{"formula": "SnGaMg2", "sg": "Amm2", "xc": "Meep, on r²SCAN+rVV10", "ER of the wire-grid polarizer (WGP) at 193 nm [dB]": 4.1, "transmittance of the wire-grid polariser at a wavelength of 193 nm [%]": 28}
{"formula": "calcium metagermanate perovskite", "sg": "Pnma", "xc": "Meep, on r²SCAN with the gap of HSE06", "ER of the wire-grid polarizer (WGP) at 193 nm [dB]": 8.3, "transmittance of the wire-grid polariser at a wavelength of 193 nm [%]": 60}
{"formula": "Cu4Mg8Ca", "sg": "I4/mmm", "xc": "Meep, on r²SCAN", "ER of the wire-grid polarizer (WGP) at 193 nm [dB]": 0.7, "transmittance of the wire-grid polariser at a wavelength of 193 nm [%]": 20}
{"formula": "Cr3Se8", "sg": "R-3", "xc": "Meep, on r²SCAN", "ER of the wire-grid polarizer (WGP) at 193 nm [dB]": 15.1, "transmittance of the wire-grid polariser at a wavelength of 193 nm [%]": 25}
{"formula": "Hg3(AsO4)2", "sg": "P21/c", "xc": "Meep, on r²SCAN with the gap of HSE06", "ER of the wire-grid polarizer (WGP) at 193 nm [dB]": 18.0, "transmittance of the wire-grid polariser at a wavelength of 193 nm [%]": 39}
{"formula": "Co2V2O7", "sg": "P21/c", "xc": "Meep, on r²SCAN with the gap of HSE06", "ER of the wire-grid polarizer (WGP) at 193 nm [dB]": 38.2, "transmittance of the wire-grid polariser at a wavelength of 193 nm [%]": 25}
{"formula": "HfFeAl5", "sg": "P4/mmm", "xc": "Meep, on r²SCAN", "ER of the wire-grid polarizer (WGP) at 193 nm [dB]": 17.5, "transmittance of the wire-grid polariser at a wavelength of 193 nm [%]": 34}
{"formula": "pyrochlore Mn2Lu2O7", "case": "gap: HSE06, wavelength: 193, period: 100, width: 30, height: 150", "xc": "an index that was given by hand", "remark": "with an index that was given by hand", "ER of the wire-grid polarizer (WGP) at 193 nm [dB]": 28.2, "transmittance of the wire-grid polariser at a wavelength of 193 nm [%]": 31, "real part of the film's complex refractive index at 193 nm": 2.00, "193 nm k value of the film": 1.01}